DFT results

formula  system  functional  remark  O 1s BE (vs. E_vac of the adsorbate-free surface, one-point calibration to experiment) [eV]  binding energy offset of the oxygen 1s photoemission peak from the substrate's own peak [eV]
bare monoclinic HfO2(001)  O atom (bonded to 2 O) of intact adsorbed O3, coverage 0.95 per nm²  PBEsol ΔSCF on r2SCAN+rVV10 geometries  its lab check passed, but had no case like this; the surface is metastable, as it has a lower form; at best metastable, as a reacted form is lower; a bond of the surface opens; less sure, as electrons probably drifted into a level that the hole pulls down  540.54  4.36